- AgCuNiSn (P21/m), (0 1 0)-oriented surface, 4.3 Å slab: HSE density of states N(E) averaged over approximately E_F ± 0.2 eV 0.443 states/eV per atom
- Pd2Au2Al (I4/mmm), (110) surface, 8.2 Å film: DFT-LDA density of states N(E) averaged over approximately E_F ± 0.2 eV 0.258 states/eV per atom